DFT results

Q: What does LMBJ give for CO2 phase III (at 2 gigapascals)?
A: The theoretical band gap is 9.56 eV.

Q: What does DFT (LDA) give for trigonal InSeBr (space group P3m1) (remark: doubtful: it includes the strain energy of another functional's geometry)?
A: The formation energy is -0.78 eV per atom.

Q: What does DFT-r2SCAN give for monoclinic C8H6Te2 (space group P21/c) (at 1 gigapascals)?
A: The hole mass (harmonic mean over directions) is 1.013 m_e.

Task: estimate the MACE-MPA-0 (machine-learned potential) result for monoclinic WGaP (space group C2).
Answer: bulk modulus 168 GPa

Task: estimate the PET-MAD-S 1.6 (machine-learned potential) result for orthorhombic Ti3Mo (space group Imma) (remark: doubtful: it relaxed to a cell whose proportions differ from the given one's by over 8%; without LO-TO splitting).
Answer: highest zone-center phonon frequency 277 cm⁻¹

Task: estimate the PBEsol+U result for rhombohedral Y2MnZrS6 (space group R3) (up-up-down spin configuration).
Answer: net magnetic moment 0.17 μB per atom

Task: estimate the DFT-r2SCAN result for orthorhombic CoNi4Ag3 (space group Cmm2) (fixed CoNi4Cu3 cell).
Answer: net magnetic moment 0.46 μB per atom

Q: What does DFT-PBEsol give for trigonal Ag2SnSTe2 (space group P3m1) (fixed In2SnSTe2 cell)?
A: The mean distance to the nearest neighbour is 2.952 Å and the mean distance from the Ag site to its 6 nearest neighbours is 2.986 Å.

Q: What does WC give for cubic WC?
A: The density of states within about 0.2 eV of the Fermi level is 0.525 states/eV per atom.

Task: estimate the r2SCAN+rVV10 result for Sn2As2Te5 (space group P-3m1).
Answer: volume 29.7 Å³ per atom

Task: estimate the LAK result for monoclinic Ag4Ge2S4TeSe (space group Cm) ((001) biaxial strain, ε = +1%).
Answer: theoretical smallest direct gap 1.086 eV

Q: What does PET-MAD-S 1.6+D3(BJ) (machine-learned potential) give for rhombohedral BeCd3S2Se2 (space group R3m)?
A: The volume is 23.7 Å³ per atom.

Task: estimate the MACE-MPA-0 (machine-learned potential) result for tetragonal Ti2Fe2Co2AlGa (space group P-4m2).
Answer: elastic constant C44 128.9 GPa, Poisson's ratio (Hill average) 0.266, longitudinal speed of sound in a polycrystal 6.758 km/s, transverse speed of sound in a polycrystal 3.814 km/s and elastic Debye temperature 547.0 K

Q: What does DFT-r2SCAN give for rhombohedral Ge5Si5C4 (space group R3m) (at 2 gigapascals)?
A: The volume is 15.0 Å³ per atom.

Task: estimate the optB88-vdW result for tetragonal CHN (space group I4mm) (at 4 gigapascals).
Answer: lowest optical phonon at the zone centre (negative if imaginary) 294.1 cm⁻¹

Q: What does DFT-HSE06 give for tetragonal Ta4Os (space group I4/m)?
A: The theoretical band gap is 0.00 eV.